DFT results

| Crystal | Case | Functional | Remark | Bond distance R(O–Zn) [Å] | Distance from surface O to the bonded Si atom of the adsorbate [Å] | Closest H···acceptor contact distance in hydrogen bonds received from O–H groups [Å] |
|---|---|---|---|---|---|---|
| hydroxylated wurtzite ZnO(10-10), with 3.0 terminal OH, 3.0 bridging OH and 3.0 H2O per nm² | surface O atom (bonded to Zn, and to Si of the adsorbate; accepting 2 H bonds from O; 0.1 Å above the adsorbate-free surface's top heavy atom) beside the adsorbed product of the step O-H* + SiH2Cl2 → O-SiH2Cl* + HCl, coverage 0.75 per nm² | r²SCAN+rVV10 | the product may have lower forms | 1.95 | 1.61 | 1.79 |